Computed values

compound & space group & case & functional & OH adsorption potential (RPBE) [V] & electrosorption valency of OH (RPBE) \\
\hline
Tc$_2$CoRu & Cmcm & pH: 0, face: (0 0 1) & RPBE & -0.34 & -1.3 \\